Computed values

crystal & case & method & remark & result \\
\hline
charge-compensated Y-doped tetragonal Hf0.5Zr0.5O2 (P42/nmc) with Y on 6.25% of cation sites and vacancies on 1.56% of O sites & clamped to the polar phase's (001) plane at -3% biaxial strain, in its own lowest orientation, one quasi-random Hf15Zr15Y2O63 cell & r2SCAN+rVV10 & - & density ρ 8.312 g cm⁻³; effective polar phonon frequency ω_eff 230 cm-1 \\
tetragonal (P42/nmc) HfO2 with La on 6.25% of the cation sites, Sc on 6.25% of the cation sites and compensating vacancies on 3.12% of the O sites & stress-free, one quasi-random Hf28La2Sc2O62 cell & r2SCAN+rVV10 & the tetragonal cell is distorted, and is tetragonal only on average & density ρ 9.880 g cm⁻³; effective polar phonon frequency ω_eff 226 cm-1 \\
polar orthorhombic (space group No. 29) HfO2 with Y on 6.25% of cation sites, compensating V_O on 1.56% and uncompensated V_O on 3.12% of O sites & stress-free, one quasi-random Hf30Y2O61 cell & r2SCAN+rVV10 & an electronic state is unsure & density ρ 10.129 g cm⁻³; effective polar phonon frequency ω_eff 312 cm-1 \\
ZrO2 (polar orthorhombic, No. 29) doped with Y and Ta on 6.25% and 6.25% of the cation sites respectively & stress-free, one quasi-random Zr28Y2Ta2O64 cell & r2SCAN+rVV10 & - & density ρ 6.282 g cm⁻³; effective polar phonon frequency ω_eff 302 cm-1 \\
solid Ti(mmp)2(OtBu)2 & molecular crystal, space group P212121, 4 formula units per primitive cell, hypothetical packing copied from the Hf analogue, an ordered model of a disordered crystal & rev-vdW-DF2 & - & density ρ 1.214 g cm⁻³; smallest unit cell dimension 9.788 Å; second-smallest lattice parameter, median(a, b, c) 10.546 Å; maximum lattice parameter, max(a, b, c) 21.216 Å \\
wurtzite GaN in which Be replaces 8.33% of the cations and O replaces 8.33% of the anions & stress-free, one quasi-random Ga44Be4N44O4 cell & r2SCAN+rVV10 & - & density ρ 5.944 g cm⁻³; effective polar-mode frequency perpendicular to the c-axis 512 cm-1; effective polar phonon frequency along c 500 cm-1 \\
monoclinic (P21/c) ZrO2 with La on 3.12% of the cation sites and Nb on 3.12% of the cation sites & stress-free, one quasi-random Zr30LaNbO64 cell & r2SCAN+rVV10 & - & density ρ 5.882 g cm⁻³; effective polar phonon frequency ω_eff 340 cm-1 \\
Ti-doped wurtzite GaN with Ti on 12.5% of cation sites and charge-compensating vacancies on 4.17% of cation sites & stress-free, one quasi-random Ga40Ti6N48 cell & r2SCAN+rVV10 & - & density ρ 5.676 g cm⁻³; effective polar-mode frequency perpendicular to the c-axis 549 cm-1; effective polar phonon frequency along c 519 cm-1 \\
solid Ru(C14H24OSi2)(CO)3 (C14H24OSi2 has SMILES C[Si](C)(C)C1=C2CCCC2=C([Si](C)(C)C)C1=O) & molecular crystal, space group P212121, 4 formula units per primitive cell & rev-vdW-DF2 & - & density ρ 1.470 g cm⁻³; smallest unit cell dimension 7.653 Å; second-smallest lattice parameter, median(a, b, c) 13.872 Å; maximum lattice parameter, max(a, b, c) 19.139 Å \\
HfO2, polar orthorhombic phase (Pca21) & (101) film at +1% biaxial strain & r2SCAN+rVV10 & - & density ρ 10.439 g cm⁻³; effective polar phonon frequency ω_eff 302 cm-1 \\
wz-GaN with a cation-site B concentration of 8.33% & (0001) film at +2% biaxial strain, one quasi-random Ga44B4N48 cell & r2SCAN+rVV10 & - & density ρ 5.898 g cm⁻³; effective polar-mode frequency perpendicular to the c-axis 533 cm-1; effective polar phonon frequency along c 526 cm-1 \\
Hf-doped wurtzite GaN with Hf on 18.8% of cation sites and charge-compensating vacancies on 6.25% of cation sites & stress-free, one quasi-random Ga36Hf9N48 cell & r2SCAN+rVV10 & - & density ρ 6.977 g cm⁻³; effective polar-mode frequency perpendicular to the c-axis 528 cm-1; effective polar phonon frequency along c 397 cm-1 \\